First-principles data

low-density amorphous InGaZnO4 (5.53 g/cm³), O atom (bonded to 1 In, 1 Ga and 2 Zn at 1.84 to 2.23 Å), defect-free, melt-quenched sample 4 by r2SCAN meta-GGA (remark: such values missed their lab check; a learned potential made the glass) -> electric quadrupole coupling constant C_Q of the O-17 nucleus -3.13 MHz, η_Q 0.78